MnRh2Al3 intermetallic [No. 123], biaxially strained by +3% in the (110) plane, cell otherwise fixed; PBEsol+DMFT; largest long-lived d-shell local moment in the paramagnetic state: 2.871 Bohr magnetons; largest equal-time local magnetic moment of any d shell: 3.180 Bohr magnetons